{"formula": "substitutional Al at the Si site near the interface between SiO₂ and the polar faces of 4H-SiC", "case": "within the 4H-SiC layer, 1.4 Å from its C-polar (000-1) face adjoining SiO₂ at interface 2, site bonded to 4 C", "xc": "HSE06", "remark": "one site in one model; shallow levels aren't counted", "most stable defect charge state at the valence-band edge of 4H-SiC [e]": 0.00, "stable charge q for a Fermi energy at the 4H-SiC conduction-band edge [e]": -1}